First-principles data

r2SCAN+rVV10 shifted to the HSE06 gap predicts that C₃₁H₂₄N₉O [P1] has an absorption threshold for vertical transitions at α = 10 μm⁻¹ of 1.42 eV and a maximum theoretical PV efficiency for a 0.5-micrometer-thick absorber (direct absorption only) of 9.9 %. r2SCAN+U shifted to the HSE06 gap gives Fr₂NaMoF₆ [Fm3̄m] an absorption threshold for vertical transitions at α = 10 μm⁻¹ of 7.80 eV, an α at 589 nm (direct transitions only) of 0.00 per μm and a maximum theoretical PV efficiency for a 0.5-micrometer-thick absorber (direct absorption only) of 0.0 %. r2SCAN+rVV10 shifted to the HSE06 gap predicts that Fr₂LiLaBr₆ [Fm3̄m] has an absorption threshold for vertical transitions at α = 10 μm⁻¹ of 5.54 eV, an α at 589 nm (direct transitions only) of 0.00 per μm and a maximum theoretical PV efficiency for a 0.5-micrometer-thick absorber (direct absorption only) of 0.0 %. r2SCAN+rVV10 shifted to the HSE06 gap predicts that Fr₂NaSbBr₆ [Fm3̄m] has an absorption threshold for vertical transitions at α = 10 μm⁻¹ of 3.53 eV, an α at 589 nm (direct transitions only) of 0.00 per μm and a maximum theoretical PV efficiency for a 0.5-micrometer-thick absorber (direct absorption only) of 1.5 %. r2SCAN+rVV10 shifted to the HSE06 gap gives C₂₂H₁₂N₄ [P1̄] an absorption threshold for vertical transitions at α = 10 μm⁻¹ of 1.99 eV and a maximum theoretical PV efficiency for a 0.5-micrometer-thick absorber (direct absorption only) of 15.5 %. r2SCAN+U shifted to the HSE06 gap predicts that Fe₃P₆O₂₀ [C222₁] has an absorption threshold for vertical transitions at α = 10 μm⁻¹ of 1.22 eV and a maximum theoretical PV efficiency for a 0.5-micrometer-thick absorber (direct absorption only) of 29.7 %. r2SCAN+U shifted to the HSE06 gap gives CeNiF₆ [Fm3̄m] an absorption threshold for vertical transitions at α = 10 μm⁻¹ of 3.43 eV, an α at 589 nm (direct transitions only) of 0.00 per μm and a maximum theoretical PV efficiency for a 0.5-micrometer-thick absorber (direct absorption only) of 1.8 %. r2SCAN+rVV10 shifted to the HSE06 gap predicts that Cs₂KScAt₆ [Fm3̄m] has an absorption threshold for vertical transitions at α = 10 μm⁻¹ of 3.52 eV, an α at 589 nm (direct transitions only) of 0.00 per μm and a maximum theoretical PV efficiency for a 0.5-micrometer-thick absorber (direct absorption only) of 2.4 %. r2SCAN shifted to the HSE06 gap predicts that Rb₂NdPuO₆ [Fm3̄m] has an absorption threshold for vertical transitions at α = 10 μm⁻¹ of 3.28 eV, an α at 589 nm (direct transitions only) of 0.00 per μm and a maximum theoretical PV efficiency for a 0.5-micrometer-thick absorber (direct absorption only) of 2.5 %. r2SCAN shifted to the HSE06 gap gives K₂LiAsF₆ [Fm3̄m] an absorption threshold for vertical transitions at α = 10 μm⁻¹ of 6.31 eV, an α at 589 nm (direct transitions only) of 0.00 per μm and a maximum theoretical PV efficiency for a 0.5-micrometer-thick absorber (direct absorption only) of 0.0 %. r2SCAN+rVV10 shifted to the HSE06 gap predicts that Cs2SrZnCl6 [Fm-3m] has an absorption threshold for vertical transitions at α = 10 μm⁻¹ of 6.68 eV, an α at 589 nm (direct transitions only) of 0.00 per μm and a maximum theoretical PV efficiency for a 0.5-micrometer-thick absorber (direct absorption only) of 0.0 %. r2SCAN shifted to the HSE06 gap predicts that Na₃BiO₃ [I4̄3m] has an absorption threshold for vertical transitions at α = 10 μm⁻¹ of 4.18 eV, an α at 589 nm (direct transitions only) of 0.00 per μm and a maximum theoretical PV efficiency for a 0.5-micrometer-thick absorber (direct absorption only) of 0.0 %. r2SCAN+U+rVV10 shifted to the HSE06 gap gives Cs₂RbCrCl₆ [Fm3̄m] an absorption threshold for vertical transitions at α = 10 μm⁻¹ of 4.92 eV, an α at 589 nm (direct transitions only) of 0.00 per μm and a maximum theoretical PV efficiency for a 0.5-micrometer-thick absorber (direct absorption only) of 0.0 %. r2SCAN shifted to the HSE06 gap predicts that Cs₃CrH₆ [Fm3̄m] has an absorption threshold for vertical transitions at α = 10 μm⁻¹ of 5.66 eV, an α at 589 nm (direct transitions only) of 0.00 per μm and a maximum theoretical PV efficiency for a 0.5-micrometer-thick absorber (direct absorption only) of 0.0 %. r2SCAN shifted to the HSE06 gap gives GaF₃ (gallium fluoride) [Fd3̄m] an absorption threshold for vertical transitions at α = 10 μm⁻¹ of 8.75 eV, an α at 589 nm (direct transitions only) of 0.00 per μm and a maximum theoretical PV efficiency for a 0.5-micrometer-thick absorber (direct absorption only) of 0.0 %. r2SCAN shifted to the HSE06 gap gives TlF₃ (thallium(III) fluoride) [Im3̄] an absorption threshold for vertical transitions at α = 10 μm⁻¹ of 4.89 eV, an α at 589 nm (direct transitions only) of 0.00 per μm and a maximum theoretical PV efficiency for a 0.5-micrometer-thick absorber (direct absorption only) of 0.0 %. r2SCAN shifted to the HSE06 gap predicts that ordered Rb₀.₂₅Li₀.₇₅CdF₃ [Im3̄] has an absorption threshold for vertical transitions at α = 10 μm⁻¹ of 7.18 eV, an α at 589 nm (direct transitions only) of 0.00 per μm and a maximum theoretical PV efficiency for a 0.5-micrometer-thick absorber (direct absorption only) of 0.0 %. r2SCAN shifted to the HSE06 gap gives K2NpSnO6 [Fm-3m] an absorption threshold for vertical transitions at α = 10 μm⁻¹ of 4.15 eV, an α at 589 nm (direct transitions only) of 0.00 per μm and a maximum theoretical PV efficiency for a 0.5-micrometer-thick absorber (direct absorption only) of 0.0 %. r2SCAN shifted to the HSE06 gap predicts that Rb2KAsF6 [Fm-3m] has an absorption threshold for vertical transitions at α = 10 μm⁻¹ of 5.97 eV, an α at 589 nm (direct transitions only) of 0.00 per μm and a maximum theoretical PV efficiency for a 0.5-micrometer-thick absorber (direct absorption only) of 0.0 %. r2SCAN shifted to the HSE06 gap gives Pm(BH4)3 [Fm-3c] an absorption threshold for vertical transitions at α = 10 μm⁻¹ of 5.95 eV, an α at 589 nm (direct transitions only) of 0.00 per μm and a maximum theoretical PV efficiency for a 0.5-micrometer-thick absorber (direct absorption only) of 0.0 %. r2SCAN shifted to the HSE06 gap gives Rb₂AcPuO₆ [Fm3̄m] an absorption threshold for vertical transitions at α = 10 μm⁻¹ of 3.54 eV, an α at 589 nm (direct transitions only) of 0.00 per μm and a maximum theoretical PV efficiency for a 0.5-micrometer-thick absorber (direct absorption only) of 1.6 %. r2SCAN+rVV10 shifted to the HSE06 gap predicts that Fr2ThI6 [Fm-3m] has an absorption threshold for vertical transitions at α = 10 μm⁻¹ of 4.20 eV, an α at 589 nm (direct transitions only) of 0.00 per μm and a maximum theoretical PV efficiency for a 0.5-micrometer-thick absorber (direct absorption only) of 0.0 %. r2SCAN shifted to the HSE06 gap with spin–orbit coupling predicts that NaCl-type cesium iodide has an absorption threshold for vertical transitions at α = 10 μm⁻¹ of 5.21 eV, an α at 589 nm (direct transitions only) of 0.00 per μm and a maximum theoretical PV efficiency for a 0.5-micrometer-thick absorber (direct absorption only) of 0.0 %. r2SCAN shifted to the HSE06 gap predicts that RaSr₃F₈ [Pm3̄m] has an absorption threshold for vertical transitions at α = 10 μm⁻¹ of 9.17 eV, an α at 589 nm (direct transitions only) of 0.00 per μm and a maximum theoretical PV efficiency for a 0.5-micrometer-thick absorber (direct absorption only) of 0.0 %.